Computed values

Crystal & Method & Remark & Allen-Feldman thermal conductivity at 300 K [W/(m K)] & Thermal diffusivity at 300 K [mm²/s] \\
\hline
amorphous Al$_{2}$O$_{3}$–MgO–SiO$_{2}$ (25 mol% Al$_{2}$O$_{3}$, 38.7 mol% MgO, 36.2 mol% SiO$_{2}$) & r2SCAN+rVV10 & a learned potential made the glass; this method failed its lab check; its conductivities tend to be low & 1.23 & 0.533 \\
amorphous HfO$_{2}$–Al$_{2}$O$_{3}$ (72.6 mol% HfO$_{2}$, 27.4 mol% Al$_{2}$O$_{3}$) & r2SCAN+rVV10 & a learned potential made the glass; this method failed its lab check; its conductivities tend to be low & 0.880 & 0.341 \\